First-principles data

At the HSE06 level, the (100) surface plane of alpha-VIr (8.6 Å film) shows a density of states within about 0.2 eV of the Fermi level of 0.617 states/eV per atom.
According to r2SCAN, the (112̄0) surface plane of trigonal BaIrPdO₆ (P312) (10.5 Å film) has a density of states within about 0.2 eV of the Fermi level of 0.302 states/eV per atom, a spin polarisation near the Fermi level of 42.20 % and a largest spin moment on one atom of 0.525 μB.